## amorphous SiO2 with a surface OH density of 4.1 nm⁻², Br atom (in a molecule with no bond to the surface; bonded to Ti; one of 4 alike) of intact adsorbed TiBr4, adsorbate coverage of 0.69 per nm²
r²SCAN+rVV10 results
remark: one small patch, and a learned potential made the glass; the surface is metastable, as it has a lower form
bond length Br-Ti: 2.31 Å
height above the adsorbate-free surface's top heavy atom: -1.7 Å